{"compound": "tetragonal SnSi4CGe4", "space_group": "I-4m2, no. 119", "method": "r²SCAN+SOC", "D(E) averaged from about 0.4 eV below to about 0.4 eV above E_F [states/eV per atom]": 0.130}
{"compound": "Ge8SiC", "space_group": "Imm2", "method": "DFT (LDA)", "D(E) averaged from about 0.4 eV below to about 0.4 eV above E_F [states/eV per atom]": 0.080}
{"compound": "TiMo5Al2", "space_group": "P-4m2", "system": "Zn substituting for Al, 25% Zn", "method": "WC", "D(E) averaged from about 0.4 eV below to about 0.4 eV above E_F [states/eV per atom]": 0.797}
{"compound": "Cu2Ru10Ir15Co9", "space_group": "P3", "system": "far pair", "method": "r²SCAN+rVV10", "D(E) averaged from about 0.4 eV below to about 0.4 eV above E_F [states/eV per atom]": 0.975, "near-E_F spin polarization [%]": -3.02, "net μ_spin per cell [Bohr magnetons]": 17.86, "maximum site-projected spin moment [Bohr magnetons]": 1.965}
{"compound": "orthorhombic Pd8AgZn2", "space_group": "Immm, no. 71", "method": "TASK", "D(E) averaged from about 0.4 eV below to about 0.4 eV above E_F [states/eV per atom]": 0.802}
{"compound": "trigonal Pd2In3", "space_group": "P-3m1, no. 164", "system": "point defect Ti_In (6-fold site), 1 of 18 replaced", "method": "DFT-HSE06", "D(E) averaged from about 0.4 eV below to about 0.4 eV above E_F [states/eV per atom]": 0.292}
{"compound": "Hf3Rh2PdAl3", "space_group": "P31m", "system": "neutral Hf-on-Al antisite, 27-atom cell", "method": "DFT-HSE06", "D(E) averaged from about 0.4 eV below to about 0.4 eV above E_F [states/eV per atom]": 0.404}
{"compound": "Ti4Mo4C3N5", "space_group": "P3m1", "system": "W substituting for Mo (site 2 of 4), 25% W", "method": "SG4", "D(E) averaged from about 0.4 eV below to about 0.4 eV above E_F [states/eV per atom]": 0.502}
{"compound": "tetragonal PtNi3Al4", "space_group": "I4/mmm, no. 139", "system": "point defect V_Al⁰ (next to 6 Al, 6 Ni and 2 Pt), cell size N_atoms = 32", "method": "r²SCAN+SOC", "D(E) averaged from about 0.4 eV below to about 0.4 eV above E_F [states/eV per atom]": 0.450}
{"compound": "Th2Pd2In", "space_group": "P4/mbm", "system": "neutral Th-on-In antisite, 30-atom cell", "method": "HSE12", "D(E) averaged from about 0.4 eV below to about 0.4 eV above E_F [states/eV per atom]": 0.572}
{"compound": "FeCo2AlC", "space_group": "P2/m", "system": "Ni substituting for Fe, 1 in 6", "method": "r²SCAN+rVV10", "D(E) averaged from about 0.4 eV below to about 0.4 eV above E_F [states/eV per atom]": 0.509, "near-E_F spin polarization [%]": -27.81, "net μ_spin per cell [Bohr magnetons]": 22.2, "maximum site-projected spin moment [Bohr magnetons]": 2.214}
{"compound": "orthorhombic SrAl4Ga2", "space_group": "Pmm2, no. 25", "method": "r²SCAN-L", "D(E) averaged from about 0.4 eV below to about 0.4 eV above E_F [states/eV per atom]": 0.289}
{"compound": "CoIn5", "space_group": "I4/mcm", "system": "(100) surface, 10.4 Å film", "method": "DFT-HSE06", "D(E) averaged from about 0.4 eV below to about 0.4 eV above E_F [states/eV per atom]": 0.432}
{"compound": "trigonal MgLa3Al2", "space_group": "P-3m1, no. 164", "system": "point defect V_Al⁰ (site 3 of 3), cell size N_atoms = 48", "method": "DFT (LDA)", "D(E) averaged from about 0.4 eV below to about 0.4 eV above E_F [states/eV per atom]": 0.817}
{"compound": "rhombohedral Ti2RhNiSb2", "space_group": "R3m, no. 160", "system": "point defect P_Sb (next to 3 Ni, 1 Rh and 6 Ti), 1 of 8 replaced", "method": "vdW-DF-cx", "D(E) averaged from about 0.4 eV below to about 0.4 eV above E_F [states/eV per atom]": 0.767, "near-E_F spin polarization [%]": 17.01, "net μ_spin per cell [Bohr magnetons]": 2.244, "maximum site-projected spin moment [Bohr magnetons]": 0.851}
{"compound": "Ge2Se3", "space_group": "R-3m", "system": "Sb substituting for Se (6-fold site), 1 in 21", "method": "vdW-DF3-opt2", "D(E) averaged from about 0.4 eV below to about 0.4 eV above E_F [states/eV per atom]": 0.422}
{"compound": "CoPd3Ni4", "space_group": "Pm", "system": "neutral Pd vacancy (next to 7 Ni and 5 Pd), 32-atom cell", "method": "DFT-r2SCAN", "D(E) averaged from about 0.4 eV below to about 0.4 eV above E_F [states/eV per atom]": 1.009, "near-E_F spin polarization [%]": -71.70, "net μ_spin per cell [Bohr magnetons]": 23.94, "maximum site-projected spin moment [Bohr magnetons]": 2.133}
{"compound": "tetragonal SrMg2In9", "space_group": "P4/mmm, no. 123", "system": "point defect Au_Mg, 1 of 8 replaced", "method": "DFT-PBEsol", "D(E) averaged from about 0.4 eV below to about 0.4 eV above E_F [states/eV per atom]": 0.423}
{"compound": "tetragonal MgLa2YO", "space_group": "P4/mmm, no. 123", "system": "point defect La_Mg⁰, cell size N_atoms = 40", "method": "DFT-r2SCAN", "D(E) averaged from about 0.4 eV below to about 0.4 eV above E_F [states/eV per atom]": 0.817}
{"compound": "tetragonal Sc5CN4", "space_group": "I4/m, no. 87", "system": "point defect V_N⁰, cell size N_atoms = 30", "method": "DFT-HSE06", "remark": "doubtful: the average over energy may be far from the value at the Fermi level itself, and can even change the other way", "D(E) averaged from about 0.4 eV below to about 0.4 eV above E_F [states/eV per atom]": 0.050}
{"compound": "Ag3GeS4", "space_group": "I-42m", "system": "P substituting for S, 1 in 16", "method": "DFT-r2SCAN", "D(E) averaged from about 0.4 eV below to about 0.4 eV above E_F [states/eV per atom]": 0.508}
{"compound": "hexagonal AuIn", "space_group": "P63/mmc, no. 194", "method": "DFT-r2SCAN", "D(E) averaged from about 0.4 eV below to about 0.4 eV above E_F [states/eV per atom]": 0.392}
{"compound": "triclinic Mg5HfAu6", "space_group": "P-1, no. 2", "system": "point defect V_Mg⁰ (site 3 of 3), cell size N_atoms = 24", "method": "DFT (LDA)", "D(E) averaged from about 0.4 eV below to about 0.4 eV above E_F [states/eV per atom]": 0.387}
{"compound": "alpha-Ta5Si3", "space_group": "I4/mcm", "system": "Pb substituting for Si (9-fold site), 16.7% Pb", "method": "DFT-HSE06", "D(E) averaged from about 0.4 eV below to about 0.4 eV above E_F [states/eV per atom]": 0.317}